Simulation summary

Formula & Case & Functional & Remark & d$_{min}$(Al–Cl) [Å] & Longest Al–Cl bond length [Å] & Length of the shortest bond from aluminum to surface oxygen [Å] & Maximum bond length r$_{max}$(Al–O_surf) [Å] & Height above the topmost non-hydrogen atom of the adsorbate-free surface [Å] \\
\hline
bare, unpassivated (001) surface of the monoclinic polymorph of HfO$_2$ & Al atom (in AlCl2; bonded to 2 Cl, and to 2 O of the surface) of reacted AlCl3 (split into AlCl2 (on Hf and O) and Cl (on Hf)), areal coverage of 0.95 per square nanometer & r²SCAN+rVV10 & the surface is metastable, as it has a lower form; other products may be lower & 2.08 & 2.23 & 1.71 & 1.79 & 1.4 \\